Computed values

Sc6RhAg5 (Cmmm)
functional: r²SCAN
dNN(Sc–Rh): 2.82 Å
dNN(Sc–Ag): 2.87 Å

Y6P3TeS2 (C2/m)
functional: r²SCAN
dNN(Y–P): 2.72 Å
dNN(Y–S): 2.86 Å
dNN(Y–Te): 3.02 Å

Tl2Mn2SnS6 (C2/m)
functional: r²SCAN
dNN(Mn–S): 2.44 Å
dNN(Sn–S): 2.54 Å
dNN(Tl–S): 3.16 Å

Ni3ScAs2 (C2/m)
functional: r²SCAN
dNN(Ni–As): 2.24 Å
dNN(Sc–As): 2.83 Å
dNN(Sc–Ni): 2.86 Å

Al3AgSr (Cmcm)
functional: r²SCAN
dNN(Ag–Al): 2.63 Å
dNN(Sr–Al): 3.30 Å

MnNa2Si2O6 (Pnnm)
functional: r2SCAN+U
dNN(Si–O): 1.60 Å
dNN(Mn–O): 2.14 Å
dNN(Na–O): 2.16 Å

Tl3Lu (Pm-3m)
functional: r²SCAN
dNN(Lu–Tl): 3.32 Å

Ca3SnCl8 (R-3m)
functional: r2SCAN+rVV10
dNN(Ca–Cl): 2.74 Å
dNN(Sn–Cl): 2.84 Å

BiRbF4 (Pmmn)
functional: r²SCAN
dNN(Bi–F): 2.15 Å
dNN(Rb–F): 2.77 Å

KMnPaSe4 (P21/m)
functional: r2SCAN+rVV10
dNN(Mn–Se): 2.42 Å
dNN(Pa–Se): 2.78 Å
dNN(K–Se): 3.13 Å

Sn3Pd4La2Sb (P-4m2)
functional: r²SCAN
dNN(Pd–Sn): 2.62 Å
dNN(Pd–Sb): 2.69 Å
dNN(La–Pd): 3.47 Å

Y5GeS4 (I4/m)
functional: r²SCAN
dNN(Y–Ge): 2.80 Å
dNN(Y–S): 2.80 Å

Ba6S5I (C2/m)
functional: r2SCAN+rVV10
dNN(Ba–S): 3.04 Å
dNN(Ba–I): 3.43 Å

Mn3Tl5Cl12 (P-62m)
functional: r2SCAN+U+rVV10
dNN(Mn–Cl): 2.50 Å
dNN(Tl–Cl): 3.07 Å

ordered Cs0.5Li3.5P2O7 (P-1)
functional: r²SCAN
dNN(P–O): 1.51 Å
dNN(Li–O): 1.87 Å
dNN(Cs–O): 3.08 Å

SrCrTi(PO4)3 (R3c)
functional: r2SCAN+U
dNN(P–O): 1.51 Å
dNN(Ti–O): 1.90 Å
dNN(Cr–O): 1.94 Å
dNN(Sr–O): 2.53 Å